Simulation summary

Task: estimate the DFT-HSE06 result for Be on Al's site next to a vacancy of Al in wurtzite AlN (P63mc) (charge -1, spin 3/2, about Cs symmetry, nucleus: Al with 4 N at 1.87 to 1.91 Å, 3.67 Å from the atom with the most spin, mean of 2 alike) (remark: a state with opposed spins is lower; the ground state is unsure; the isotropic part lacks core polarization).
Answer: smallest-magnitude principal component of A(²⁷Al) -8.10 MHz, intermediate-magnitude principal value of the ²⁷Al hyperfine tensor -9.05 MHz and largest-magnitude principal value of the ²⁷Al hyperfine tensor -9.23 MHz

Task: estimate the DFT-HSE06 result for a H_i-Zn_Al pair in alpha-Al2O3 (R-3c) (charge +1, spin 1/2, about C1 symmetry, nucleus: Al with 6 O at 1.83 to 2.11 Å, 1.98 Å from the atom with the most spin) (remark: the isotropic part lacks core polarization).
Answer: smallest-magnitude principal component of A(²⁷Al) -10.7 MHz, intermediate-magnitude principal value of the ²⁷Al hyperfine tensor -13.2 MHz and largest-magnitude principal value of the ²⁷Al hyperfine tensor -13.4 MHz